calcium antimonide (Ca2Sb) (P4/nmm) | SevenNet-l3i5 (machine-learned potential) | E_form -0.86 eV/atom
Sc2RuIn (P4/mmm), at 1.5 GPa | PET-OMAD-S (machine-learned potential) (remark: without LO-TO splitting) | highest-frequency Γ mode without LO–TO splitting 299 cm^-1
rock-salt NbC (Fm-3m), +1.8% shear strain between [110] and [001] | BLYP | electronic density of states near the Fermi level (within about 0.2 eV) 0.398 states/eV per atom | ⟨vF⟩ 7.500 10⁵ m/s | ΔE vs. the undeformed cell 1.868 meV/atom | shear component of the stress tensor 2.912 GPa
LiCu2Ge (Fm-3m), on the lattice of LiAg2Ge | GGA-PBEsol | mean nearest-neighbour distance 2.728 Å | ⟨dNN⟩ (Cu site, 8-fold coordination) 2.728 Å
silver calcium chloride (Ag2CaCl4) (C2/m) | GGA-PBEsol | wavenumber of the lowest-lying optical phonon at the Brillouin zone centre (negative if imaginary) 32.94 cm^-1 | average high-frequency dielectric constant 3.642 | orientationally averaged refractive index in the long-wavelength limit 1.909
potassium aluminum fluoride (K2AlF6) (P-3m1) | r²SCAN | E_form -3.09 eV/atom
Hf2PTe2 (C2/m) | rev-vdW-DF2 | electronic density of states near the Fermi level (within about 0.4 eV) 0.330 states/eV per atom
tantalum monoxide (TaO) (R-3m) | vdW-DF2 | electronic density of states near the Fermi level (within about 0.2 eV) 0.471 states/eV per atom | ⟨vF⟩ 7.108 10⁵ m/s